First-principles data

Q: What does r²SCAN give for the Mössbauer signal from 193Ir nuclei in IrRh5 [P4/mmm, No. 123]?
A: The isomer shift (IS) at the Ir site relative to Ir metal is 0.55 mm/s.

Q: What does r²SCAN give for the Mössbauer signal from 193Ir nuclei in B10IrSr2 [Pbam, No. 55]?
A: The isomer shift (IS) at the Ir site relative to Ir metal is 0.95 mm/s.

Q: What does r²SCAN+rVV10 give for the Mössbauer signal from 193Ir nuclei in Ag2Cl8CsIr [P-1, No. 2]?
A: The isomer shift (IS) at the Ir site relative to Ir metal is -1.27 mm/s.

Task: estimate the r²SCAN result for the Mössbauer signal from 193Ir nuclei in Ir3Ni3Ru [P6_3/m, No. 176].
Answer: isomer shift (IS) at the Ir site relative to Ir metal 0.68 mm/s

Task: estimate the r²SCAN result for the 193Ir Mössbauer spectrum of Ca3IrGe3 [Cmcm].
Answer: isomer shift (IS) at the Ir site relative to Ir metal -0.04 mm/s

Task: estimate the r²SCAN+rVV10 result for the Mössbauer signal from 193Ir nuclei in IrPt2S6 [C2/m, No. 12].
Answer: isomer shift (IS) at the Ir site relative to Ir metal -0.18 mm/s

Q: What does r²SCAN give for the Mössbauer signal from 193Ir nuclei in Ir2La5Sb [I4/mcm, No. 140]?
A: The isomer shift (IS) at the Ir site relative to Ir metal is 2.55 mm/s.

Q: What does r²SCAN give for the Mössbauer signal from 193Ir nuclei in BIrNi [Fdd2, No. 43]?
A: The isomer shift (IS) at the Ir site relative to Ir metal is 0.24 mm/s.